[hybrid DFT (HSE06)] cubic O₃Y₂, hydrogen–vacancy defect pair (Hᵢ–V_Y), charge -1, spin 1/2, on the Y site with 6 O at a mean 2.28 Å, about C1 symmetry, nucleus: Y with 6 O at 2.19 to 2.31 Å, 2.29 Å from the atom with the most spin (remark: this charge is never the stable one): integrated spin magnetization in the atom's Voronoi volume = -0.010 electrons, s-orbital spin population in the atom's PAW sphere = -0.002 electrons, site-projected net spin of p character (PAW sphere) = -0.007 electrons, d-orbital spin population in the atom's PAW sphere = -0.012 electrons
[DFT (r2SCAN)] Ir [Fm-3m], interstitial Ar, most stable site, Ar next to 4 Ir, Ar taken from Ar gas (remark: not checked against measurements; the small cell strains the interstitial, raising its energy): dissolution energy neglecting zero-point vibrations = 15.71 eV, zero-point-corrected energy of solution ΔE_sol = 15.79 eV
[DFT (r2SCAN)] NiSi₂ [Fm3̄m, cubic], F at a vacancy trap on the Si sublattice, fluorine with 1 Si and 1 Ni in its coordination shell: partial charge on fluorine from Bader analysis = -0.90 e, fluorine atomic volume V from Bader partitioning = 10.5 Å^3
[DD-PBE0 on HSE06 geometries] wurtzite AlN [P6₃mc, hexagonal], lithium–germanium defect pair (Li_Al–Ge_Al), charge 0, spin 1/2, about Cs symmetry, nucleus: N with 4 Al at 1.89 to 1.90 Å, 2.88 Å from the atom with the most spin: a_iso(¹⁴N) = 3.40 MHz, dipolar hyperfine coupling T of ¹⁴N (A∥ = A_iso + 2T) = 2.50 MHz, quadrupolar coupling constant CQ for nitrogen-14 = 0.19 MHz, integrated spin magnetization in the atom's Voronoi volume = 0.043 electrons
[ωB97M-V/SMD//B3LYP-D4] SiGe cluster model GeH₂(SiH₃)-SiH₃ in the intermediate state of its Ge–Si bond-breaking reaction with OH⁻ in water, no further explicit waters, etchant at 1 mol/L, direct path with no adduct; at this point: with the bond broken and a new group on the center: IAO net charge q(Ge) of the central atom = 0.64 e, IAO charge on the leaving Si = -0.30 e, Wiberg index of the Ge–O bond just formed = 0.76
[DFT (r2SCAN)] rhombohedral LaAlO3 [R-3c], N on O's site next to N on O's site, charge +4, C1 symmetry, atom: the other of the defect's two N, with 1 N and 2 La as neighbours (remark: the structure may be metastable in r2SCAN): Einstein wavenumber ν̃_E in the stiffest direction with the remaining atoms held fixed = 1614 1/cm, second-highest vibrational wavenumber from the single-atom partial Hessian (all other atoms frozen) = 353 1/cm, lowest vibrational wavenumber from the single-atom partial Hessian (all other atoms frozen) = 296 1/cm
[B3LYP-D4/C-PCM with no outer waters] [Cd(SO₄)₂(H₂O)₄]²⁻ anion in water, octahedral, singlet, ligand bound by 2 sulfuryl O; ligand, in any protonation state: sulfate: r(Cd–O_sulfuryl) = 2.291 Å, shortest Cd–OH2 bond length = 2.357 Å, largest Cd–Ow bond distance = 2.362 Å
[r2SCAN+rVV10] α-quartz SiO₂(0001) surface bearing 9.7 F/nm², after uptake of 4.2 HF/nm², 1.44 nm^2 surface supercell (remark: a rebuilt layer, which a real surface needn't reach): average Bader charge on added H atoms coordinated to 1 O = 0.65 e, average H–O distance for added H with 1 bonded O neighbours = 0.976 Å
[hybrid DFT (HSE06)] o-HfO₂ [Pca2₁, orthorhombic], hydrogen–tantalum defect pair (Hᵢ–Ta_Hf), charge -3, spin 1/2, about C1 symmetry, nucleus: Hf with 8 O at 2.03 to 2.61 Å, 3.65 Å from the atom with the most spin (remark: hardly checked against measurements for such a metal; the electron may be partly the host's own; the isotropic part lacks core polarization): smallest-magnitude principal value of the ¹⁷⁷Hf hyperfine tensor = 17.0 MHz, ¹⁷⁷Hf A-tensor eigenvalue of intermediate magnitude = 17.8 MHz, principal component of A(¹⁷⁷Hf) with the largest absolute value = 18.8 MHz
[r2SCAN+rVV10] bare cubic TaN(100), distorted, surface Ta atom (bonded to 5 N, and to Cl and Zr of the adsorbate; 0.5 Å below the adsorbate-free surface's top heavy atom; one of 2 alike) beside intact adsorbed ZrCl4, coverage 0.65 per nm² (remark: the thin slab distorts; the surface is metastable, as it has a lower form): d_min(Ta–N) = 2.22 Å, longest Ta–N bond length = 2.32 Å, tantalum–chlorine bond distance to the adsorbate = 2.51 Å, tantalum–zirconium bond distance to the adsorbate = 2.90 Å
[HISS] silicon vacancy near the interface of pseudomorphic silicon on Si₀.₇₅Ge₀.₂₅(001), 2.0 Å into the Si from interface 1, at a site bonded to 4 Si (remark: one site in one model; a nearby site is lower; a lower state of another sort isn't counted; the same calculation in HSE06 missed its lab check): +1/0 CTL relative to the Si₀.₇₅Ge₀.₂₅ VBM = 0.23 eV, 0/-1 CTL relative to the Si₀.₇₅Ge₀.₂₅ VBM = 0.65 eV
[hybrid DFT (HSE06)] C on Si's site near the interface of nitrided SiO2 on the polar faces of 4H-SiC, 3.2 Å into the 4H-SiC from interface 1, the Si face, (0001), of 4H-SiC against nitrided SiO2, at a site bonded to 4 C (remark: one site in one model; shallow levels aren't counted): stable charge state in the p-type limit (EF at the top of the 4H-SiC valence band) = 1 e, stable charge q for a Fermi energy at the 4H-SiC conduction-band edge = -1 e
[DD-r2SCAN] 4H-CSi [P6₃mc, hexagonal], chlorine–arsenic defect pair (Cl_C–As_Si), C(h) and Si(h) sites, total moment 0 μB at q = +2 and 1 μB at q = +1, metastable geometry at q = +2 (remark: other motions may carry the capture; the carrier moves to other atoms on the way, and a lower barrier may exist; depends on the cell's size; such barriers missed their lab check, and real ones can be far lower): Marcus activation energy for electron capture by the defect in charge state +2 = 0.16 eV
[RPBE//r2SCAN+rVV10] beta-Si₃N₄ (0001) surface, 6.0 NH₂/nm² + 6.0 NH/nm², reaction N-AlCl2* + NH3 → N-AlCl(NH2)* + HCl (co-reactant's ligand exchange; following N-H* + AlCl3 → N-AlCl2* + HCl; the grafted Al is bonded to one N and two NH2 of the surface), periodic surface cell, 1.50 nm² (remark: r2SCAN+rVV10 missed its lab check on barriers): ΔE‡ (largest minimum-to-saddle-point energy rise) = 0.99 eV
[r2SCAN on HSE06 geometries] beta-Ga2O3 [C2/m], Ca on Ga's site next to a vacancy of O, charge +2, spin 1/2, on the Ga site with 4 O at a mean 1.84 Å and the O site with 3 Ga at a mean 1.91 Å, about C1 symmetry, nucleus: O with 3 Ga at 1.86 to 1.90 Å, 2.89 Å from the atom with the most spin (remark: in a test radical the isotropic part was over 25% off the all-electron value): ¹⁷O Fermi contact term = -4.69 MHz, anisotropic ¹⁷O hyperfine coupling constant b (A∥ = a + 2b) = -6.55 MHz
[transition-state theory on r2SCAN+rVV10] amorphous GeSe2, reaction Ge-Se + HCl → Ge-Cl + H-Se of one molecule with one Ge-Se bond, at one 2.35 Å bond picked as typical, with the attacked Ge bonded to 4 Se, and the leaving Se to 2 Ge at an angle of 107° to the bond (remark: not checked against measurements; a learned potential made the glass; the highest of 2 saddles; no tunnelling or back reaction): log10 of the attempt frequency in s⁻¹ at 25 °C, including the zero-point energy factor = 13.4, intrinsic rate constant at 400 °C with the molecule in place at the bond (log10 of the value in s⁻¹) = 6.8, log10 of the rate in s⁻¹, normalized per bond, at the equilibrium gas loading for 1 bar and 400 °C = -2.9, log10 of the attempt frequency in s⁻¹ at 400 °C, including the zero-point energy factor = 13.1, intrinsic rate constant at 900 °C with the molecule in place at the bond (log10 of the value in s⁻¹) = 9.4, log10 of the rate in s⁻¹, normalized per bond, at the equilibrium gas loading for 1 bar and 900 °C = 0.9
[DD-PBE0 on HSE06 geometries] monoclinic O₂Zr, substitutional titanium on the zirconium site (Ti_Zr), charge -1, spin 1/2, about C1 symmetry, nucleus: O with 2 Zr at 2.01 to 2.12 Å and 1 Ti at 2.05 Å, 2.05 Å from the atom with the most spin: ¹⁷O Fermi contact term = 4.34 MHz, anisotropic ¹⁷O hyperfine coupling constant b (A∥ = a + 2b) = -1.92 MHz, CQ(¹⁷O) = 0.78 MHz, integrated spin magnetization in the atom's Voronoi volume = 0.016 electrons
[PBEsol ΔSCF on HSE06 geometries] HfO₂/Si(001), O atom (bonded to 1 B at 1.33 Å and 1 Si at 1.66 Å with an angle of 145°; bonded to the added B; 0.3 Å into the Si from the interface) at a Si dangling bond (backed by two Si and one O) with B in place of the Si (charge 0; 1.1 Å into the Si from the interface) in a stack (remark: atoms' shifts narrowly missed their lab check; one small model of the interface): defect-induced shift in the O 1s binding energy of the same atom = 0.46 eV, initial-state O 1s binding energy shift relative to the same atom in the defect-free structure = 0.57 eV, O 1s chemical shift due to final-state effects, relative to the same atom in the defect-free system = -0.11 eV
[r2SCAN on HSE06 geometries] sapphire (Al₂O₃), yttrium–yttrium defect pair (Y_Al–Y_Al), charge +1, spin 1/2, about C1 symmetry, nucleus: O with 4 Al at 1.86 to 1.99 Å, 2.57 Å from the atom with the most spin: CQ(¹⁷O) = 1.53 MHz, integrated spin magnetization in the atom's Voronoi volume = 0.061 electrons
[HSE06-D3(BJ)//r2SCAN+rVV10] H-covered Ge(111), reaction GaCl3(g) + H* → GaCl2* + HCl(g) (exchange with a surface group; the two bonds swap partners) at a surface Ge atom, 1.25 nm² cell (remark: not checked against measurements): adsorption energy of the reactant before it reacts (negative values mean binding) = -0.84 eV, energy of reaction between isolated reactants and isolated products = -0.17 eV, reaction energy from separated reactants to adsorbed products, before desorption = -0.55 eV, product desorption energy = 0.38 eV
[r2SCAN+rVV10] SiHMe3 adsorbed on fluorinated wurtzite ZnO(10-10), with 11.9 F per nm², 0.75 intact molecules per nm² (remark: the surface is metastable, as it has a lower form): shortest bond from adsorbate H to surface Zn = 1.88 Å, largest Si-H bond length change upon adsorption = 0.056 Å, largest Si-C bond length change upon adsorption = -0.012 Å
[HSE06 on r2SCAN+rVV10 geometries] Al/W co-substituted Pca2₁ HfO₂ (Al on 6.25% of cation sites, W on 3.12% of cation sites), zero stress, one Hf₂₉Al₂WO₆₄ SQS supercell, coherent switching path through the t-phase (remark: the tetragonal structure is distorted): computed bandgap energy (at the transition state) = 4.23 eV
[DFT (r2SCAN)] a-InGaO (In:Ga = 2:1), O atom (bonded to 2 In and 1 Ga; 2.90 Å from the defect) at interstitial H (charge +1; as a hydroxyl; nearest metals Ga at 2.3 Å, In at 2.4 Å, Ga at 2.6 Å, In at 3.0 Å and In at 3.4 Å) (remark: such values missed their lab check; a learned potential made the glass): ¹⁷O QCC (C_Q) = 5.68 MHz, EFG asymmetry parameter η = 0.79
[G0W0@ωB97X-D3(BJ)//ωB97X-D3(BJ)] gaseous Co(iPr-amd)2, name: bis(N,N'-diisopropylacetamidinato)cobalt (remark: not checked against measurements): IE of occupied level 7, numbered from the top with degenerate levels merged = 8.4 eV, IE of occupied level 8, numbered from the top with degenerate levels merged = 8.9 eV, IE of occupied level 9, numbered from the top with degenerate levels merged = 9.7 eV, IE of occupied level 10, numbered from the top with degenerate levels merged = 10.1 eV, IE of occupied level 11, numbered from the top with degenerate levels merged = 10.2 eV, IE of occupied level 12, numbered from the top with degenerate levels merged = 10.5 eV
[r2SCAN+rVV10//rev-vdW-DF2] CHOH on Cl/Rh(211) at an Cl precoverage of 5.6 atoms/nm², cell cross-section 1.07 nm^2 (remark: the same calculation in rev-vdW-DF2 missed its lab check on clean surfaces; an adsorbed state may be short-lived; the slab's lower magnetic state isn't used): change in adsorption energy relative to the clean surface (positive = weaker binding) = 0.36 eV
[PBEsol ΔSCF on r2SCAN+rVV10 geometries] amorphous InGaZnO4 with 6.9 OH per nm², C atom (in C8H19N2Ta; bonded to 2 H, N and C; one of 2 alike) of the adsorbed product of the step O-H* + O-Ta(NtBu)(NEt2)2* → (O)2Ta(NtBu)(NEt2)* + HNEt2 (earlier: Ta(NtBu)(NEt2)3 binds at O-H and loses NEt2 as HNEt2), coverage 0.86 per nm² (remark: its lab check passed, but had no case like this; one small patch, and a learned potential made the glass; the surface is metastable, as it has a lower form; the product may have lower forms): binding energy Eb of the carbon 1s level with respect to the vacuum level of the surface without adsorbates (calibrated to one measured line) = 289.83 eV
[hybrid DFT (HSE06)] MgO [Fm-3m], Li on Mg's site next to Na on Mg's site, charge 0, spin 1, about C2v symmetry, nucleus: Mg with 6 O at 2.02 to 2.14 Å, 2.14 Å from the atom with the most spin, mean of 2 alike (remark: HSE06, which gave the structure, may spread the hole too far; the isotropic part lacks core polarization): isotropic hyperfine constant a(²⁵Mg) = 2.60 MHz, axial component b of the ²⁵Mg hyperfine tensor (A∥ = A_iso + 2b) = -0.35 MHz
[PBEsol on r2SCAN+rVV10 geometries] substrate-free Hf₀.₅Zr₀.₅O₂ film 6 cation layers thick, cut parallel to the (101) plane of the tetragonal P42/nmc crystal, indexed on a 3.6 × 3.6 × 5.2 Å cell, Hf and Zr in alternate planes, bare, doped with 1 N for O and 1 F for O per 45 Å² cell, dopants in the second cation layer (remark: the same calculation in r2SCAN+rVV10 missed its lab check; the doped film is only metastable; the doped film is only metastable with the dopants in the middle): E_seg relative to the film center (negative favors segregation) = -0.326 eV per N
[RPBE//rev-vdW-DF2] the reaction CCO* → CO* + C* on Mo(321) precovered with 18.9 O per nm², 1.11 nm² cell (remark: the surface itself rearranges; the layer rearranges into a higher form than its reference, and a lower one may exist; an adsorbed state may be short-lived; the layer has a lower arrangement that the search missed; counts from the reactant's rearranged layer; may include a further rebuilding of the surface): reverse activation energy relative to the separately adsorbed products = 5.43 eV
[optB88-vdW on rev-vdW-DF2 geometries] bare Nb(110) substrate, ordered monolayer of the phosphonic acid C6H7O3P (R-PO(OH)2 → RPO3H* + ½ H2, R = phenyl), Γ = 4.34 molecules nm⁻², 2/cell (remark: not checked against measurements; noisy by about 0.05 eV): work function of the bare surface = 4.70 eV
[rev-vdW-DF2] the reaction CH3* → CH2* + H* on Ru(10-15) precovered with 7.4 CH3 per nm², 1.35 nm² cell: TS C···H distance (bond cleavage) = 1.51 Å, transition-state imaginary-mode wavenumber with immobile slab atoms, sign dropped = 954 1/cm, net charge on the adsorbate at the saddle point (Bader partitioning) = -0.37 e, zero-point energy correction to the forward activation energy = -0.13 eV
[r2SCAN+rVV10 on rescaled r2SCAN geometries] Al₂Pt [Fm3̄m, cubic], C at a vacancy trap on the Pt sublattice (remark: not checked against measurements; the lowest interstitial has a host atom off its site, which may take a high barrier to reach; in the undisturbed crystal it would dissolve less, bind to vacancies more strongly and perhaps move faster): log10 of the vacancy concentration per host atom required to trap 50% of the C at 100 °C = -30.1, log10 of the vacancy concentration per host atom required to trap 50% of the C at 400 °C = -16.6, log10 of the vacancy concentration per host atom required to trap 50% of the C at 800 °C = -10.3